Within HSE, Rh$_5$PtNb$_2$ (space group No. 42) (close pair) (remark: doubtful: the average over energy may be far from the value at the Fermi level itself, and can even change the other way) is found to have a density of states within about 0.4 eV of the Fermi level of 0.445 states/eV per atom.
Within rev-vdW-DF2, the neutral $\mathrm{Ti_{i}}$ defect in VTi$_3$C$_3$ (space group No. 63) (28-atom cell) (remark: doubtful: the average over energy may be far from the value at the Fermi level itself, and can even change the other way) is found to have a density of states within about 0.4 eV of the Fermi level of 0.473 states/eV per atom.
Within GGA-PBEsol, Rh2Pt (space group P-3m1) is found to have a density of states within about 0.4 eV of the Fermi level of 1.500 states/eV per atom.
Within HSE, Si substituting for Ga in Sc2Ag3Ga2 (space group C2/m) (1 in 8) is found to have a density of states within about 0.4 eV of the Fermi level of 0.430 states/eV per atom.
Within optPBE-vdW, HfTiSe4 (space group P2/m) is found to have a density of states within about 0.4 eV of the Fermi level of 0.283 states/eV per atom and an energy of mixing from HfSe2 and TiSe2 in the P-3m1 structure of 15.38 meV/atom.
Ba2CoVO6 (space group Fm-3m) was studied in DFT-LDA (remark: doubtful: the run may have ended in a false, metastable or unconverged electronic or spin state), where its density of states within about 0.4 eV of the Fermi level equals 0.472 states/eV per atom, its spin polarisation near the Fermi level equals -31.33 % and its largest spin moment on one atom equals 1.550 μB.
The $\mathrm{Ga_{Sn}}$ defect in Sn$_2$Pd$_4$Ca$_3$ (space group No. 12) (1 in 8) was studied in GGA-PBEsol, where its density of states within about 0.4 eV of the Fermi level equals 0.455 states/eV per atom.
Within GGA-PBEsol, Ni$_2$LiP$_2$ (space group No. 139) is found to have a density of states within about 0.4 eV of the Fermi level of 0.501 states/eV per atom.
The $\mathrm{Fe_{Ni}}$ defect in Al$_4$Ni$_2$Co (space group No. 166) (1 in 8) was studied in GGA-PBEsol, where its density of states within about 0.4 eV of the Fermi level equals 0.386 states/eV per atom.
Ni$_3$IrSc$_2$ (space group No. 166) was studied in r²SCAN, where its density of states within about 0.4 eV of the Fermi level equals 0.854 states/eV per atom, its shear modulus (Hill average) equals 69.40 GPa, its Young's modulus (Hill average) equals 184.1 GPa, its elastic constant C11 equals 272.8 GPa, its elastic constant C12 equals 133.0 GPa and its elastic constant C13 equals 121.7 GPa.
Mg2YPd5 (space group I4/mmm) was studied in HSE, where its density of states within about 0.4 eV of the Fermi level equals 0.264 states/eV per atom.
Within HSE, the $\mathrm{As_{P}}$ defect in RhTaP (space group No. 62) (1 in 8) is found to have a density of states within about 0.4 eV of the Fermi level of 0.372 states/eV per atom.
Within HSE12, SnRu$_4$La$_4$GeSi$_2$ (space group No. 107) is found to have a density of states within about 0.4 eV of the Fermi level of 0.540 states/eV per atom.
WNbS$_3$Te (space group No. 6) was studied in r²SCAN+D3(BJ), where its density of states within about 0.4 eV of the Fermi level equals 0.419 states/eV per atom.
Within optB88-vdW, the neutral $\mathrm{v_{Sn}}$ defect in SnCuSb (space group No. 156) (27-atom cell) is found to have a density of states within about 0.4 eV of the Fermi level of 0.387 states/eV per atom.
Experimentally, FeKF3 (Pm-3m) has an ordered moment of 4.4 μB (perovskite, for Fe, neutron diffraction). perovskite FeKF$_3$ was studied in AM05, where its density of states within about 0.4 eV of the Fermi level equals 0.651 states/eV per atom, its spin polarisation near the Fermi level equals -100 % and its largest spin moment on one atom equals 3.404 μB.
AlB2-type NbB$_2$ was studied in HSE, where its density of states within about 0.4 eV of the Fermi level equals 0.286 states/eV per atom.
InBa$_2$Te$_4$ (space group No. 11) was studied in TASK, where its density of states within about 0.4 eV of the Fermi level equals 0.065 states/eV per atom.
TiPt2S2Se4 (space group P-3m1) was studied in rMS-RPBEl, where its density of states within about 0.4 eV of the Fermi level equals 0.305 states/eV per atom.
The neutral $\mathrm{v_{B}}$ defect in Cr$_3$B$_2$ (space group No. 127) (30-atom cell) was studied in HSE, where its density of states within about 0.4 eV of the Fermi level equals 0.434 states/eV per atom.
When Ru2USi2 (CeCu2Si2 type, I4/mmm) is measured, the ordered moment is 0.03 μB (for U). Within HSE, Ru$_2$USi$_2$ (space group No. 12) is found to have a density of states within about 0.4 eV of the Fermi level of 0.406 states/eV per atom and a largest spin moment on one atom of 2.108 μB.
MgIrP (space group P31m) was studied in MVS, where its density of states within about 0.4 eV of the Fermi level equals 0.182 states/eV per atom.
Within r²SCAN+D3(BJ)-ATM+SOC, the $\mathrm{As_{S}}$ defect (site 3 of 5) in W$_3$NbS$_5$Te$_3$ (space group No. 156) (1 in 15) (remark: doubtful) is found to have a density of states within about 0.4 eV of the Fermi level of 0.382 states/eV per atom.
Within r²SCAN, Mg2Sc2Ag3Zn (space group P-4m2) is found to have a density of states within about 0.4 eV of the Fermi level of 0.547 states/eV per atom.
Within r²SCAN-L, ThSi2-type YSi$_2$ (space group No. 141) is found to have a density of states within about 0.4 eV of the Fermi level of 0.434 states/eV per atom.
La$_6$P$_5$S (space group No. 12) was studied in HISS, where its density of states within about 0.4 eV of the Fermi level equals 0.163 states/eV per atom.
Within HSE, Cu substituting for Ga in Pt4GaSi (space group P4/mmm) (1 in 4) is found to have a density of states within about 0.4 eV of the Fermi level of 0.199 states/eV per atom.
The neutral $\mathrm{Ta_{Pt}}$ defect in Pt$_2$Sn$_2$TaSe$_{10}$ (space group No. 164) (45-atom cell) was studied in rVV10, where its density of states within about 0.4 eV of the Fermi level equals 0.343 states/eV per atom.
Within GGA-PBEsol, Al substituting for Ge in Pd6Ge2As (space group P31m) (1 in 12) (remark: doubtful) is found to have a density of states within about 0.4 eV of the Fermi level of 0.224 states/eV per atom.
Within GGA-PBEsol, the $\mathrm{Ru_{Cr}}$ defect in L12 Pt$_3$Cr (space group No. 221) (1 in 8) (remark: doubtful) is found to have a density of states within about 0.4 eV of the Fermi level of 1.175 states/eV per atom, a spin polarisation near the Fermi level of 41.53 %, a net spin moment of the cell of 16.71 μB and a largest spin moment on one atom of 2.717 μB.
Within GGA-PBEsol, the neutral $\mathrm{v_{Cu}}$ defect in Al$_3$Cu$_2$Ir (space group No. 123) (24-atom cell) is found to have a density of states within about 0.4 eV of the Fermi level of 0.321 states/eV per atom.
Y$_4$SiPSe$_2$ (space group No. 10) was studied in HSE, where its density of states within about 0.4 eV of the Fermi level equals 0.214 states/eV per atom, its shear modulus (Hill average) equals 53.97 GPa, its Young's modulus (Hill average) equals 131.8 GPa, its Poisson's ratio (Hill average) equals 0.221, its longitudinal speed of sound in a polycrystal equals 5.510 km/s and its transverse speed of sound in a polycrystal equals 3.297 km/s.